First-principles data

vdW-DF-C09 predicts that A15 AuTi<sub>3</sub> has a ΔH<sub>f</sub> of -0.4 eV atom⁻¹.
DFT (LDA) predicts that CdI2-type HfS<sub>2</sub> has a calculated E<sub>gap</sub> of 0.7 eV. In experiments on HfS2 (P-3m1), the band gap is 1.96 eV (n-type).
DFT-PBEsol gives Ag2GaBTe4 in I-4 an atomic volume of 27 Å³ per atom.
DFT-PBEsol predicts that PdIn in Pm-3m has a bulk modulus B of 136 GPa.
GW (G0W0 from r²SCAN) gives OCl2 in I41/amd a calculated smallest direct gap of 3.909 eV.
PET-OMAD-S (machine-learned potential) gives BaPtZn3 in I4mm a C44 of 28.44 GPa, a polycrystalline Poisson's ratio ν (Hill average) of 0.354, a speed of sound (longitudinal, polycrystalline) of 3.220 km s⁻¹, a polycrystalline transverse sound velocity of 1.532 km s⁻¹ and a Debye temperature from elastic constants of 186.8 K.
DD-r²SCANH predicts that Mg<sub>2</sub>Ba<sub>2</sub>SeS<sub>3</sub> in Pmm2 (+1% uniaxial strain along [001]) has a calculated smallest direct gap of 3.765 eV.
r²SCAN-L predicts that ZrHfCSb in P-6m2 has an atomic volume of 18 Å³ per atom.
DFT (r2SCAN) gives SnAgIrHf in I-4m2 a ΔH<sub>f</sub> of -0.4 eV atom⁻¹.
SevenNet-l3i5 (machine-learned potential) gives Sc<sub>2</sub>BiLaO<sub>6</sub> in R3 a ΔH<sub>f</sub> of -2.9 eV atom⁻¹.
DFT (LDA) predicts that Pb<sub>3</sub>Sn<sub>2</sub>Se<sub>2</sub>Te<sub>3</sub> in R3m (-2.4% uniaxial strain along [1-100], other dimensions held) has a ΔE vs. the undeformed cell of 5.275 meV atom⁻¹ and a uniaxial stress σ (positive in tension) of -2.452 GPa.
hybrid DFT (HSE06) gives Ba2LaTaO6 in R-3 (-2.4% biaxial strain in the (10-10) plane) a lattice parameter c of 14.44 Å, a volumetric mass density of 7.305 g/cm^3, an average nearest-neighbor distance of 2.168 Å, a shortest Ba–neighbor distance in the first coordination shell of 2.694 Å, a d<sub>max</sub> from Ba to its first coordination shell of 2.752 Å and a (10-10) out-of-plane strain of 2.330 %.
DFT (r2SCAN) gives InHCl in I4/mmm (remark: without LO-TO splitting) a maximum zone-center phonon frequency (no LO-TO splitting) of 4372 cm^-1.
WC gives B3 MgSe (+2% biaxial strain in the (110) plane) a calculated E<sub>gap</sub> of 2.3 eV. As measured, unstrained MgSe (zincblende, F-43m) has a band gap of 4.0 eV.
MACE-MPA-0 (machine-learned potential) predicts that Ta<sub>4</sub>GeP<sub>3</sub> in C2 has an atomic volume of 16 Å³ per atom.
rev-vdW-DF2 gives Pb4CdSTe4 in R3m (+2.4% shear strain between [11-20] and [1-100]) (remark: doubtful: the k-points may have missed a band edge, or a crossing of bands) a calculated E<sub>gap</sub> of 0.5 eV.
hybrid DFT (HSE06) predicts that SnGaAg<sub>2</sub> in P4/mmm has a mean density of states in a window of roughly ±0.2 eV centred on E<sub>F</sub> of 0.266 states/eV per atom and a ⟨v<sub>F</sub>⟩ of 13.30 10⁵ m/s.
DFT-PBEsol gives Sr4InGa5Si2 in Imm2 an atomic volume of 25 Å³ per atom.
HISS gives wurtzite CdO a calculated E<sub>gap</sub> of 1.9 eV. In the lab, CdO (Fm-3m) shows an optical gap of 2.3 eV (direct).
DFT-PBEsol gives PdMnHg in P4/nmm (remark: not the ground state) an atomic volume of 16 Å³ per atom.
PET-OMAD-S (machine-learned potential) gives HgCaO<sub>2</sub> in R-3m a C44 of 14.36 GPa and a polycrystalline Poisson's ratio ν (Hill average) of 0.334.
mBEEF predicts that Bi<sub>2</sub>Hg in P-3m1 has a calculated E<sub>gap</sub> of 0.0 eV.
hybrid DFT (HSE06) predicts that GeSn2Se2Te in P3m1 (remark: doubtful: it includes the strain energy of another functional's geometry) has a ΔH<sub>f</sub> of -0.3 eV atom⁻¹.
hybrid DFT (HSE06) predicts that Li<sub>2</sub>KSbS<sub>4</sub> in I-42m has a calculated E<sub>gap</sub> of 3.4 eV.